Sb4S3Te3 (C2/m) | MACE-MPA-0+D3(BJ) (machine-learned potential) | lowest optical-branch frequency at the BZ center (negative for an imaginary mode): -40.39 1/cm
Ni (Cmcm) | EAM (force field) | E − E_fcc: 251.8 meV atom⁻¹